BiCaLiCl6 [P-31c] by r2SCAN+rVV10 shifted to the HSE06 gap -> refractive index at 589 nm (across c) 1.98, refractive index at 589 nm (along c) 1.94
CuLi2O2 [C2/m] by r2SCAN shifted to the HSE06 gap -> refractive index at 589 nm (at 15° from a) 1.75, refractive index at 589 nm (at 28° from c) 1.98, refractive index at 589 nm (at 3° from b) 2.15
Ca2NpTcN5 [Cmc21] by r2SCAN shifted to the HSE06 gap -> refractive index at 589 nm (along a) 2.93, refractive index at 589 nm (along b) 2.94, refractive index at 589 nm (along c) 2.86
InAgTeS4 [Imma] by r2SCAN shifted to the HSE06 gap -> refractive index at 589 nm (along a) 3.67, refractive index at 589 nm (along b) 4.25, refractive index at 589 nm (along c) 3.89
Fe2Li4O5 [Cmmm] by r2SCAN+U shifted to the HSE06 gap -> refractive index at 589 nm (along a) 2.13, refractive index at 589 nm (along b) 2.07, refractive index at 589 nm (along c) 2.18
WNpRbO6 [Imma] by r2SCAN shifted to the HSE06 gap -> refractive index at 589 nm (along a) 2.34, refractive index at 589 nm (along b) 2.29, refractive index at 589 nm (along c) 2.43
InPO3 [P-42_1c] by r2SCAN+rVV10 shifted to the HSE06 gap -> refractive index at 589 nm (across c) 2.09, refractive index at 589 nm (along c) 2.04
NbK2Si6O15 [P-1] by r2SCAN shifted to the HSE06 gap -> refractive index at 589 nm (at 11° from a) 1.60, refractive index at 589 nm (at 39° from b) 1.61, refractive index at 589 nm (at 54° from b) 1.62
YMgFe2O6 [P1] by r2SCAN+U shifted to the HSE06 gap -> refractive index at 589 nm (at 10° from c) 2.69, refractive index at 589 nm (at 11° from b) 2.62, refractive index at 589 nm (nearly perpendicular to the bc plane) 2.78
HfF4 [C2/c] by r2SCAN shifted to the HSE06 gap -> refractive index at 589 nm (at 55° from a) 1.56, refractive index at 589 nm (along b) 1.60, refractive index at 589 nm (at 19° from c) 1.60
Bi2CeRb3S6 [C2/m] by r2SCAN+rVV10 shifted to the HSE06 gap -> refractive index at 589 nm (perpendicular to the ab plane) 2.23, refractive index at 589 nm (along b) 2.41, refractive index at 589 nm (along a) 2.41
PuNd6O12 [R-3] by r2SCAN shifted to the HSE06 gap -> refractive index at 589 nm (across c) 2.10, refractive index at 589 nm (along c) 2.05